compound; system; functional; remark; harmonic frequency ω [cm⁻¹]
(101)-oriented alpha-cristobalite SiO2 with 4.9 Q3 Si-OH surface sites per nm²; "band of the Hf-C stretch of CH3 bonded to Hf (mixed with the Hf-O stretch of O bonded to C and Hf; one mode per cell) at the reacting site after the step O-H* + Hf(MeCp)2Me(OMe) → O-Hf(MeCp)Me(OMe)* + MeCpH, 1.6 nm² per periodic cell"; rev-vdW-DF2; "such values missed their lab check in r2SCAN+rVV10; the product may have lower forms"; 477